formula  symmetry  method  excess of the least direct gap over the band gap by DD-r2SCANH [eV]
Ca<sub>6</sub>Si<sub>2</sub>O  P2<sub>1</sub>/c  DD-r²SCANH  0.35
pyrochlore Sc<sub>2</sub>Ge<sub>2</sub>O<sub>7</sub>  -  DD-r²SCANH with spin-orbit coupling  0.11
AgGeSiP<sub>3</sub>  Cc  DD-r²SCANH with spin-orbit coupling  0.33
Zn<sub>2</sub>OS  I-42d  DD-r²SCANH with spin-orbit coupling  0.00
perovskite NaSbO3  Pnma  DD-r²SCANH with spin-orbit coupling  0.00
zinc-blende ZnSe  F-43m  DD-r²SCANH with spin-orbit coupling  0.00
Nb<sub>3</sub>SeI<sub>3</sub>Br<sub>4</sub>  P3m1  DD-r²SCANH with spin-orbit coupling  0.00
BaScF5  C2/c  DD-r²SCANH with spin-orbit coupling  0.02